Computed values

The reaction NH2(surface) + 1/2 Cl2(g) → Cl(surface) + 1/2 N2(g) + H2(g) on rearranged form of α-cristobalite SiO2(101) with NH2, after replacing 3.7 NH2 per nm² by Cl (periodic surface cell, 1.63 nm² in area) was studied in HSE06//r²SCAN+rVV10 (remark: not checked against measurements; the surface is metastable, as it has a lower form), where its mean reaction energy (from zero up to this coverage) equals -0.15 eV. The reaction Cl(g) → Cl(surface) on Cl/Al(100) with 12.6 Cl atoms nm⁻² adsorbed on the originally clean surface (periodic surface cell, 1.27 nm² in area) was studied in rev-vdW-DF2//r²SCAN+rVV10 (remark: r2SCAN+rVV10 missed its lab check; a rebuilt layer, which a real surface needn't reach), where its mean reaction energy (from zero up to this coverage) equals -3.64 eV. The reaction O(surface) + Br2(g) → 2 Br(surface) + 1/2 O2(g) on bromine-modified α-Al2O3(0001) (5.1 O/nm² of the bare surface replaced, each by 2 Br) (periodic surface cell, 1.37 nm² in area) was studied in r²SCAN+rVV10 (remark: not checked against measurements; a rebuilt layer, which a real surface needn't reach), where its mean reaction energy (from zero up to this coverage) equals 0.69 eV. The reaction HCl(g) → HCl(surface, split or whole) on hydroxylated m-HfO2(001) (7.6 bridging OH/nm²) after adsorption of 7.6 HCl/nm² (periodic surface cell, 1.05 nm² in area) was studied in RPBE//r²SCAN+rVV10 (remark: not checked against measurements), where its mean reaction energy (from zero up to this coverage) equals -0.32 eV and its mean reaction energy (from 5.7 per nm² up to this coverage) equals -0.07 eV. The reaction HF(g) → HF(surface, split or whole) on initially bare Si0.5Ge0.5(100), with buckled dimers (p(2×2)), after adsorbing 3.3 HF per nm² (periodic surface cell, 1.23 nm² in area) was studied in (RPA+rSE)@PBEsol//r²SCAN+rVV10 (remark: r2SCAN+rVV10 missed its lab check on metals; one random arrangement of the alloy), where its mean reaction energy (from zero up to this coverage) equals -2.78 eV. The reaction N(g) → N(surface) on initially bare Mo(100), after adsorbing 7.6 N per nm² (0.79 nm² cell) was studied in r²SCAN+rVV10 (remark: this method missed its lab check; r2SCAN+rVV10's magnetism here may be an artefact), where its mean reaction energy (from zero up to this coverage) equals -7.01 eV. Within RPBE//r²SCAN+rVV10, the reaction 1/2 H2(g) → H(surface) on initially unpassivated NiAl(110) with hydrogen adsorbed to an areal density of 13.0 atoms/nm² (periodic surface cell, 0.92 nm² in area) (remark: r2SCAN+rVV10 missed its lab check) is found to have a mean reaction energy (from zero up to this coverage) of -0.04 eV and a mean reaction energy (from 8.7 per nm² up to this coverage) of 0.12 eV. Within RPA@PBEsol//r²SCAN+rVV10, the reaction HF(g) → HF(surface, split or whole) on β-Si3N4(0001) with 6.0 F and 6.0 NH per nm², after adsorbing 1.3 HF per nm² (1.50 nm² cell) (remark: not checked against measurements; a rebuilt layer, which a real surface needn't reach) is found to have a mean reaction energy (from zero up to this coverage) of -0.78 eV.